Simulation summary

When a surface N atom (bonded to 2 H and Si, and to Hf of the adsorbate; 0.1 Å above the adsorbate-free surface's top heavy atom) beside intact adsorbed Hf(OMe)4 on a-Si3N4 with 4.3 NH2/nm² and 4.3 NH/nm² (coverage 0.86 per nm²) is calculated with PBEsol ΔSCF on r2SCAN+rVV10 geometries (remark: its lab check passed, but had no case like this; one small patch, and a learned potential made the glass; the surface is metastable, as it has a lower form), the N 1s core ionization energy (relative to the vacuum level of the surface with no adsorbate, calibrated using one experimental peak) is 403.35 eV and the XPS chemical shift of N 1s from the substrate component is 2.19 eV.
When an N atom (in F2N; bonded to 2 F, and to C of the surface) of reacted NF3 (split into CH3F2N (with CH3 from the slab, with no bond to the surface) and F (on Si)) on amorphous SiO2 with 4.1 Si-CH3 per nm² (coverage 0.69 per nm²) is calculated with HSE06 ΔSCF on r2SCAN+rVV10 geometries (remark: its lab check passed, but had no case like this; one small patch, and a learned potential made the glass; other products may be lower), the N 1s core ionization energy (relative to the vacuum level of the surface with no adsorbate, calibrated using one experimental peak) is 410.06 eV.
When an N atom (bonded to 3 H, and to Ti of the surface) of intact adsorbed NH3 on bare TiN(100) (coverage 0.86 per nm²) is calculated with RPBE ΔSCF on r2SCAN+rVV10 geometries (remark: its lab check passed, but had no case like this), the N 1s core-level binding energy relative to E_F (calibrated against one experimental peak) is 400.67 eV and the XPS chemical shift of N 1s from the substrate component is 3.45 eV.
When an N atom (bonded to H and 2 C, and to Al of the surface; donating an H bond to N) of intact adsorbed HNMe2 on bare AlN(10-10) surface (coverage 1.08 per nm²) is calculated with r2SCAN ΔSCF on r2SCAN+rVV10 geometries (remark: its lab check passed, but had no case like this), the N 1s core ionization energy (relative to the vacuum level of the surface with no adsorbate, calibrated using one experimental peak) is 405.29 eV, the XPS chemical shift of N 1s from the substrate component is 4.18 eV, the initial-state N 1s chemical shift referenced to the substrate signal is 3.15 eV and the N 1s final-state shift vs. the substrate line is 1.03 eV.
When an N atom (in C4H10NSi; bonded to 2 C and Si, and to Ru of the surface) of reacted SiH3(NEt2) (split into C4H10NSi (on Ru) and 3 × H (on Ru)) on bare Ru(0001) slab (coverage 0.99 per nm²) is calculated with PBEsol ΔSCF on r2SCAN+rVV10 geometries (remark: its lab check passed, but had no case like this; other products may be lower), the N 1s core-level binding energy relative to E_F (calibrated against one experimental peak) is 398.70 eV.
When a surface N atom (bonded to H and 2 Hf, and to Si of the adsorbate; level with the adsorbate-free surface's top heavy atom) beside the adsorbed product of the step N-H* + SiMe3(NMe2) → N-SiMe3* + HNMe2 on aminated m-HfO2(001) (3.8 μ-NH2 nm⁻², 3.8 μ-OH nm⁻²) (coverage 0.95 per nm²) is calculated with PBEsol ΔSCF on r2SCAN+rVV10 geometries (remark: its lab check passed, but had no case like this; the surface is metastable, as it has a lower form; the product may have lower forms), the N 1s core ionization energy (relative to the vacuum level of the surface with no adsorbate, calibrated using one experimental peak) is 401.42 eV.
When an N atom (bonded to 3 Si, and to Al of the surface) of intact adsorbed trisilylamine on clean (0001) face of Al2O3 in the alpha phase (coverage 0.73 per nm²) is calculated with HSE06 ΔSCF on r2SCAN+rVV10 geometries (remark: its lab check passed, but had no case like this; at best metastable, as a reacted form is lower), the N 1s core ionization energy (relative to the vacuum level of the surface with no adsorbate, calibrated using one experimental peak) is 403.17 eV.
We ran PBEsol ΔSCF on r2SCAN+rVV10 geometries on an N atom (bonded to 3 H, and to Ga of the surface; donating an H bond to O) of intact adsorbed NH3 on amorphous InGaZnO4 with 6.9 OH per nm² (coverage 0.86 per nm²) (remark: its lab check passed, but had no case like this; one small patch, and a learned potential made the glass; the surface is metastable, as it has a lower form) and found that its N 1s core ionization energy (relative to the vacuum level of the surface with no adsorbate, calibrated using one experimental peak) is 405.22 eV.
We ran RPBE ΔSCF on r2SCAN+rVV10 geometries on an N atom (bonded to 2 H and N, and to Ir of the surface) of intact adsorbed N2H4 on 0.25 ML O(fcc)/Ir(111)-(2×2) (coverage 0.98 per nm²) and found that its N 1s core-level binding energy relative to E_F (calibrated against one experimental peak) is 400.64 eV.
When an N atom (bonded to 2 H and N, and to Ru of the surface; one of 2 alike) of intact adsorbed N2H4 on bare RuAl(110) (coverage 1.00 per nm²) is calculated with RPBE ΔSCF on r2SCAN+rVV10 geometries (remark: its lab check passed, but had no case like this), the N 1s core-level binding energy relative to E_F (calibrated against one experimental peak) is 401.13 eV.